Simulation summary

magnesium tantalum nitride (Mg2TaN3) in C2/c, monoclinic, (110) slab, film thickness 14.9 Å; HSEsol; ionisation energy 4.90 eV
lithium chloride (LiCl), (110) thin film, thickness ~12 Å, Cu replacing the outermost Li atoms; N12-SX; ionisation energy 7.30 eV
WMoSSe3 in Pm, monoclinic, 2D form, layer number N = 1; rev-vdW-DF2 (remark: doubtful); ionisation energy 5.71 eV
In5NP3As (010) in Cm, monoclinic, film thickness 8.1 Å; r2SCAN meta-GGA; ionisation energy 5.44 eV
TiSnS2Se2 (110) in Imm2, orthorhombic, film thickness 15.3 Å; optB88-vdW; ionisation energy 5.93 eV
beryllium zinc selenide (Be2ZnSe3) in Cc, monoclinic, (010) slab, film thickness 5.6 Å; DFT (PBEsol); ionisation energy 5.87 eV
zirconium titanium tin sulfide (ZrTi2Sn2S10) in C2/m, monoclinic, 2D form, layer number N = 1; DFT-LDA; ionisation energy 6.55 eV
In4GaAs4Sb (010) in Cm, monoclinic, film thickness 4.3 Å; DFT-LDA; ionisation energy 5.18 eV
Mg3SSe2 (100) in Immm, orthorhombic, film thickness 5.7 Å; r2SCAN meta-GGA; ionisation energy 4.79 eV
Sn2PtSe6 in C2/m, sheet, 1 layer; rVV10; ionisation energy 5.79 eV
HgZn2S2Se (11-20) in R3m, rhombohedral, film thickness 9.8 Å; DFT-LDA; ionisation energy 5.70 eV
Pb2SeTe (11-20) in R3m, rhombohedral, film thickness 8.7 Å; DFT (PBEsol); ionisation energy 4.73 eV
CuInSTe (010) in Cc, monoclinic, film thickness 8.2 Å; HSE06 hybrid DFT; ionisation energy 5.59 eV
magnesium lanthanum niobium oxide (MgLa2NbO6) in R-3, rhombohedral, (11-20) slab, film thickness 5.7 Å; r2SCAN+rVV10; ionisation energy 3.19 eV
magnesium silicide (Mg2Si) in Fm-3m, cubic, (111) slab, film thickness 7.3 Å; DFT (PBEsol); ionisation energy 3.45 eV
corundum-type Ga2O3 (11-20), film thickness 10.0 Å; r2SCAN meta-GGA; ionisation energy 7.42 eV
silver vanadium fluoride (AgVF6) in C2/m, monoclinic, (100) slab, film thickness 3.9 Å; HSE06 hybrid DFT; ionisation energy 8.53 eV
hafnium zirconium selenide (Hf2Zr3Se10) in C2/m, monoclinic, 2D form, layer number N = 1; TASK; ionisation energy 6.03 eV
RbAgHgSe2 in C2/m, (010) surface, 8.8 Å film; DFT (PBEsol); ionisation energy 4.23 eV
HfZrSnSe6 in R3, sheet, 2 layers; optB88-vdW; ionisation energy 6.08 eV
TiGeO4 (100) in I-4m2, tetragonal, film thickness 3.7 Å; DFT-LDA; ionisation energy 8.36 eV
WMo4S4Se6 in Cm, monoclinic, 2D form, 2L; r2SCAN meta-GGA (remark: doubtful); ionisation energy 5.60 eV
ThCuAsO (100) in P4/nmm, tetragonal, film thickness 7.9 Å; r2SCAN meta-GGA; ionisation energy 3.11 eV
yttrium scandium nitride (YSc4N5) in I4/m, tetragonal, (100) slab, film thickness 3.6 Å; DFT (PBEsol); ionisation energy 3.52 eV